Calculated properties

formula	system	functional	remark	ΔEa,app (covered − clean), with gas-phase reference states [eV]
SiH3I* → SiH3* + I* on Si-terminated C54-TiSi2(111) (15.4 preadsorbed Si/nm²)	in-plane cell area 1.36 nm²	optB88-vdW//rev-vdW-DF2	the same calculation in rev-vdW-DF2 missed its lab check on clean surfaces' barriers; the surface itself rearranges; the layer is metastable; the clean surface's value is doubtful	0.02
reaction Ru(C2H5)Cp(CO)2* + O* → Ru(cyclo[CCHCHCHCH])(C2H5)(CO)2* + OH* on Ru(0001) precovered with 7.5 O per nm²	in-plane cell area 1.59 nm²	optB88-vdW//rev-vdW-DF2	the same calculation in rev-vdW-DF2 missed its lab check on clean surfaces' barriers; the clean surface's cell may differ in width	1.02
the reaction N2H4* → NH2NH* + H* on Ir(111) precovered with 1.2 (MeCp) per nm²	1.61 nm² cell	r2SCAN+rVV10//rev-vdW-DF2	the same calculation in rev-vdW-DF2 missed its lab check on clean surfaces' barriers; the clean surface's cell may differ in width	0.33
the reaction Ni(CO)4* → Ni(CO)3* + CO* on Ni/Si-terminated NiSi(111) precovered with 2.6 H per nm²	1.16 nm² cell	r2SCAN+rVV10//rev-vdW-DF2	the same calculation in rev-vdW-DF2 missed its lab check on clean surfaces' barriers; only an estimate, as no saddle converged; the clean surface's value is doubtful	0.26